silica (SiO₂) in P6₃22 (-2.4% uniaxial strain along [11-20]) was studied in DSH, where its theoretical Eg equals 10.58 eV. As measured, unstrained SiO2 (quartz, P3121) has a band gap of 9.0 eV (approximate).
Within HSE06, AgRu₂Al₃In in Amm2 (+2.4% biaxial strain in the (001) plane) is found to have a theoretical Eg of 0.00 eV.
BaRa2Al3Si3H3 in R3 was studied in rMS-RPBEl, where its theoretical Eg equals 1.03 eV.
InGa₂NAsP in Pm (Pm order with 67% unlike pairs) was studied in MS2, where its theoretical Eg equals 0.00 eV.
zirconium germanate (ZrGeO₄) in I4₁/a (-0.5% biaxial strain in the (001) plane) was studied in HSE06, where its theoretical Eg equals 5.90 eV.
Within r²SCAN+rVV10, RhMnNi2Se8 in C2/m (at 2 GPa) (remark: not the ground state) is found to have a theoretical Eg of 0.00 eV.
Hf5Mn4Fe in P4/mmm was studied in HISS (remark: doubtful: it relaxed to a cell whose proportions differ from the given one's by over 8%), where its theoretical Eg equals 0.00 eV.
Within r²SCAN+rVV10, BaMg₂Cd₃ in P4/mmm (on the lattice of BaMg2Au3) is found to have a theoretical Eg of 0.00 eV.